First-principles data

crystal	symmetry	system	functional	remark	result
the gas-phase ion-pair formation e⁻ + TaO(NH2) → Ta(NH2)⁺ + O⁻ + e⁻	-	-	r2SCAN-D4//ωB97X-D3(BJ)	not checked against measurements; a ground state's spin is unsure	thermochemical threshold at 0 K 13.44 eV
gas-phase dissociative electron attachment e⁻ + Cu(acac)(CNMe) → Cu(acac)⁻ + CNMe	-	CNMe: methyl isocyanide, acac: acetylacetonato	B2GP-PLYP-D3(BJ)//ωB97X-D3(BJ)	not checked against measurements	thermochemical threshold at 0 K 1.66 eV
aqueous cleavage of the Zn-O bond of Zn(OH)(H2O)2-OZn(OH)(H2O)2 (a cluster model of an oxide of In, Ga, Zn or Sn, such as IGZO or ITO) by acetic acid	-	3 extra explicit H2O, [etchant] = 1 M, incoming ligand coordinates to the metal first	r2SCAN-D4/SMD//B3LYP-D4	this method missed its lab check; the change with temperature is unreliable; the metal has fewer neighbors than in many solids, so may react far more easily than its film; the metal may hold too few waters; ωB97M-V's barriers on metals are below measured ones; forms with a further bridge, which can be much lower, were left out	log10(k_Eyring/s⁻¹) per bond at 80 °C with 1 mol/L etchant 8.6
SiMe3F adsorbed on bare NiSi(010), in the setting Pnma, whose b is the shortest axis	-	molecularly adsorbed at 0.89 per nm²	r2SCAN+rVV10	the thin slab distorts; the surface is metastable, as it has a lower form; at best metastable, as a reacted form is lower in r2SCAN+rVV10	surface deformation energy 0.03 eV; deformation energy of the adsorbate 0.03 eV; interaction energy of the deformed adsorbate and surface -0.61 eV; nonlocal vdW term of the adsorption energy -0.32 eV
gaseous TaCl2Br	-	name: bromodichlorotantalum	r2SCAN-D4//ωB97X-D3(BJ)	the singlet is spin-contaminated, so the true gap may differ much; a ground state's spin is unsure	singlet–triplet electronic energy gap (ES − ET) 0.01 eV
interstitial H in amorphous In-Zn oxide (In:Zn = 1:1)	-	Fermi level at the conduction band minimum, against ½H2	r²SCAN	a learned potential made the glass; not checked against measurements	site-to-site standard deviation of the formation energy in charge state +1 0.16 eV
O guest atom in an interstitial hole of the asymmetric 86° (8 -9 1 5)/(4 -3 -1 -15) grain boundary of A3 (hcp) Ru	-	stability rank 74 (of 143 sites, from the most stable down) by ML interatomic potential, 0.97 solute atoms per nm² of area	RPBE	not checked against measurements	segregation energy vs. lowest-energy bulk site in Ru (E_seg < 0: bound) -0.89 eV
the reaction H2* + Br* → HBr* + H* on Si-terminated Mo3Si(110)	-	-	harmonic transition-state theory on r2SCAN+rVV10//rev-vdW-DF2	the same calculation in rev-vdW-DF2 missed its lab check on barriers	log10 of the forward rate constant in s⁻¹ at 200 °C, per site at unit coverages 0.7; log10 of the forward rate constant in s⁻¹ at 300 °C, per site at unit coverages 2.9; log10 of the forward rate constant in s⁻¹ at 400 °C, per site at unit coverages 4.5; log10 of the backward rate constant in site⁻¹ s⁻¹ at 300 °C and unit coverages 12.8
bare W(110) surface	-	bis(tert-butylimido)bis(dimethylamido)molybdenum adsorbed on a full inhibitor layer of bis(dimethylamino)dimethylsilane (bound by SiMe2(NMe2)2 → SiC4H12N* + C2H6N*; 1.3 per nm²), less one molecule per cell,, 1.48 nm² surface unit cell	r2SCAN+rVV10	-	d(H_ads–W_surf), shortest 2.46 Å; precursor Mo height above the top non-hydrogen atom of the undisturbed layer 2.1 Å; net Bader charge on the adsorbed molecule -0.06 e
zincblende aluminium arsenide	F-43m	point defect Ni_i, neutral charge state	HSE06 (partly with r2SCAN force constants) + T-matrix and Boltzmann transport	the same calculation in r2SCAN missed its lab check; rough, as an atom is too loosely held to be harmonic	defect concentration at which κ_latt(300 K) is 10% below its defect-free value 3.6e+18 cm^-3; defect concentration at which κ_latt(300 K) is 50% below its defect-free value 4.8e+19 cm^-3
wurtzite GaN containing 37.5 at.% scandium relative to total cations	-	stress-free, Ga30Sc18N48 SQS supercell, one configuration	GGA-PBEsol	not checked against measurements	k_t² 11.2 %
boundary joining hcp Ti and hcp Ru along their (0001) planes	-	lowest-energy of 3 small configurations, bottom to top, 13:16 surface-cell matching, strain up to 1.1%, close-packed rows rotated 14° between crystals, ~25% of atoms randomly swapped between the two interface planes	r²SCAN	the mixing is imposed, and needn't be stable	shortest Ti–Ru distance across the interface between the lower Ti and upper Ru slabs 2.28 Å
amorphous SiO2 with a surface OH density of 4.1 nm⁻²	-	band of the O-H stretch of hydrogen-bonded OH bonded to Si (the 2nd highest in wavenumber of 3 such; one mode per cell) at the reacting site after the step O-H* + SiMe2(NMe2)2 → O-SiMe(NMe2)2* + CH4, 1.5 nm² supercell	r2SCAN+rVV10	not checked against measurements; one small patch, and a learned potential made the glass; the product may have lower forms	out-of-plane IR intensity per cell 0.0 km/mol
orthorhombic ZrSi2 (zirconium disilicide)	Cmcm	0.2 at.% Si-rich	PBEsol + dilute-defect thermodynamics	the same calculation in r2SCAN missed its lab check on diffusion in compounds	sum of effective vacancy formation and migration energies for Si vacancy diffusion along b at 300 °C 3.48 eV; apparent activation energy for b-axis diffusion at 300 °C, Si interstitial mechanism, formation plus migration 3.58 eV
amorphous InGaZnO4 of low density (4.75 g/cm³)	-	O atom (bonded to 2 In and 2 Ga at 1.86 to 2.19 Å), defect-free, quenched sample 5	r2SCAN with semicore states	such values missed their lab check; a learned potential made the glass; the sign means little, as η is near 1	¹⁷O QCC (C_Q) -2.31 MHz
[SiF3(OH)2]⁻(aq)	-	triangular bipyramid, multiplicity 1	B3LYP-D4/C-PCM with no outer waters	-	length of the O–H bond to the most positive H atom 0.968 Å; ZPE 97.9 kJ/mol; coordination number of silicon 5
a-HfO2 (6.7 OH/nm²)	-	reaction O-H* + HfCpCl3 → O-HfCl3* + CpH (HfCpCl3 = trichloro(cyclopentadienyl)hafnium) at a full inhibitor layer of (dimethylamino)trimethylsilane (bound by SiMe3(NMe2) + H* → SiC3H9* + C2H7N; 2.5 per nm²), 1.19 nm² surface unit cell	r2SCAN+rVV10	one patch of a glass that a learned potential made	net Bader charge of the reacting O atom at the TS -1.32 e; net Bader charge of the reacting H atom at the TS 0.37 e; net Bader charge of the reacting Hf atom at the TS 2.50 e; net Bader charge of the reacting C atom at the TS -0.29 e
gaseous Nb(NtBu)Br3	-	name: tribromo(tert-butylimido)niobium	ωB97M-V//ωB97X-D3(BJ)	-	N 2p character of the orbital vacated on vertical ionization 40 %; Br 4p character of the orbital vacated on vertical ionization 34 %; Nb 4d character of the orbital vacated on vertical ionization 11 %; C 2p character of the orbital vacated on vertical ionization 11 %; r_rms of the orbital vacated on vertical ionisation 2.2 Å
single silver adatom on suspended monolayer TiS2 (1T polytype) without defects	-	at its adsorption site	r2SCAN+rVV10	this method missed its lab check	absolute out-of-plane displacement from the sheet mid-plane 2.99 Å
zincblende indium(III) phosphide	F-43m	point defect C_In	HSE	a charge may not be stable; this method missed its lab check	lowest stable charge state -1 e
aqueous [Pb(C6H5N3)(H2O)4]²⁺	-	roughly square pyramidal, singlet, ligand bound by 1 ring N, protonated at ring N; ligand, in any protonation state: benzotriazole	B3LYP-D4/C-PCM with no outer waters	-	maximum harmonic frequency ω_max 3834 1/cm
H-terminated Si(100)-(2×1), one H per surface dimer atom	-	methoxo(methyl)bis(methylcyclopentadienyl)hafnium adsorbed, 1.18 nm² surface unit cell	r2SCAN+rVV10	-	d(Hf_ads–H_surf), shortest 3.40 Å
hydroxylated monoclinic ZrO2(-111), with 4.5 bridging OH per nm²	-	S atom (in C6H5S; bonded to C, and to Zr of the surface; accepting an H bond from O) of reacted PhSH (split into C6H5S (on Zr) and H (on O)), coverage 0.75 per nm²	r2SCAN ΔSCF on r2SCAN+rVV10 geometries	not checked against measurements; other products may be lower	core-level S 2p3/2 binding-energy shift (relative to S bonded to H and C in gaseous PhSH) -3.33 eV; initial-state part of the S 2p3/2 shift (relative to S bonded to H and C in gaseous PhSH) -1.52 eV; final-state (screening) part of the S 2p3/2 shift (relative to S bonded to H and C in gaseous PhSH) -1.81 eV
amorphous phase of In-Ga-Zn-O with 1:3:6 cation stoichiometry	-	Zn atom (neighbours O at 1.95, 2.02, 2.13 and 2.32 Å; H at 1.62 Å; nearest metal Ga at 2.76 Å; 1.62 Å from the defect) at an O vacancy holding one H (charge -1; as H on metal; the missing O was bonded to 2 Ga and 1 Zn; nearest metals Ga at 1.8 Å, Zn at 2.0 Å, Ga at 2.4 Å, Zn at 2.5 Å and Zn at 3.1 Å)	r2SCAN ΔSCF	not checked against measurements; a learned potential made the glass; it may ionize in a larger cell; metals trap two of the electrons, and in HSE06 such forms are almost never as stable as charge +1; without the cell's charged background, about 0.2 eV higher per unit of positive charge	Zn 2p XPS binding energy shift vs. the mean over Zn atoms in the defect-free film -0.01 eV
amorphous phase of In-Ga-Zn-O with 3:1:2 cation stoichiometry	-	O atom (bonded to 3 In and 1 Zn at 2.00 to 2.24 Å), undefected host, quenched structure no. 4	r²SCAN	such values missed their lab check; a learned potential made the glass; the sign means little, as η is near 1	¹⁷O QCC (C_Q) -2.63 MHz; η (EFG) 0.98
amorphous phase of In-Ga-Zn-O with 5:1:6 cation stoichiometry	-	O atom (bonded to 1 In and 3 Zn; 2.61 Å from the defect) at an O vacancy (charge +2; the missing O was bonded to 2 In and 1 Zn; nearest metals Zn at 2.1 Å, In at 2.4 Å, In at 2.4 Å, Zn at 3.0 Å and In at 3.3 Å)	LAK on r2SCAN geometries	such values missed their lab check; a learned potential made the glass; includes a lasting rearrangement of the glass	¹⁷O QCC (C_Q) 4.48 MHz
Cl atom transfer from adsorbed SiClI2 to the Si-terminated CoSi2(111) surface, leaving SiI2*	-	-	optB88-vdW//rev-vdW-DF2	the same calculation in rev-vdW-DF2 missed its lab check	intrinsic activation energy of the surface step, from the adsorbed reactant 0.30 eV
the reaction IrCp(CO)2* → Ir(CO)2* + (Cp)* on Si-terminated IrSi(011) (axes b < a < c)	-	-	optB88-vdW//rev-vdW-DF2	this method puts whole depositions too far uphill	ΔE_rxn (species adsorbed separately) -1.09 eV
fluorinated wurtzite ZnO(10-10), with 11.9 F per nm²	-	ligand transfer F* + TiCl4 → Cl* + TiFCl3, which hands Cl to a top Zn atom (originally bonded to 4 F and 1 O), 1.34 nm² cell	ωB97M-V//r2SCAN+rVV10	r2SCAN+rVV10 missed its lab check on barriers; a higher saddle may lie on the way; a lower path may exist; the barrier may be largely the molecule's release from another site; the saddle covers only part of the step; the surface is metastable, as it has a lower form	TS energy relative to separated reactants -0.69 eV; reverse reaction barrier with an intermediate as the initial state 0.89 eV
amorphous Ga-Zn oxide (Ga:Zn = 1:5)	-	Zn atom (neighbours O at 1.89, 1.93 and 1.99 Å; H at 1.81 Å; nearest metal Zn at 3.01 Å; 1.76 Å from the defect) at an O vacancy holding one H (charge -1; as H on metal; the missing O was bonded to 4 Zn; nearest metals Zn at 1.8 Å, Zn at 1.8 Å, Zn at 2.2 Å, Zn at 2.7 Å and Zn at 3.3 Å)	r²SCAN	not checked against measurements; a learned potential made the glass; metals trap two of the electrons, and in HSE06 such forms are almost never as stable as charge +1; without the cell's charged background, about 0.2 eV higher per unit of positive charge; with the core hole its sign may differ	ΔEB(Zn 1s, initial state) with respect to the pristine-film Zn average 0.66 eV; ΔEB(Zn 1s, initial state) with respect to the same site in the defect-free cell 0.83 eV
clean (100)-oriented TiN surface	-	reaction C6H18NSi2* + H2 → SiMe3(NHSiMe3) + H* at a full inhibitor layer of hexamethyldisilazane (bound by SiMe3(NHSiMe3) → Si2C6H18N* + ½ H2; 1.7 per nm²), in-plane cell area 1.78 nm², pressure of the gas 10 Pa	transition-state theory on r2SCAN+rVV10	this method missed its lab check on layers' densities and losses	base-10 logarithm of the product desorption rate constant in s⁻¹ at 250 °C 6.9; base-10 logarithm of the reactive sticking coefficient, 250 °C -8.5
monoclinic gallia	-	C_O–Li_Ga, energetically preferred configuration in each charge state	r²SCAN	not checked against measurements	minimum eigenvalue of the elastic dipole tensor P(q = +2), electron chemical potential at the VBM (positive for a defect that expands the host) 3.6 eV; intermediate principal value of the elastic dipole tensor (positive = expansive) for charge state +2, Fermi level at the VBM 10.6 eV; maximum principal elastic dipole, charge +2, EF − E_VBM = 0 (positive for expansion) 21.2 eV